DFT results

PBEsol+D3(BJ) gives CdSnZn2Te4 (I-4, tetragonal) (+1.5% uniaxial strain along [001]) an atomic volume of 33.2 Å³ per atom. r2SCAN meta-GGA predicts that Ca5Te3SSe (Cm, monoclinic) has an atomic volume of 29.2 Å³ per atom.